Calculated properties

r²SCAN gives Na3ErY2S6 in No. 12 an atomic volume of 22.5 Å³ per atom.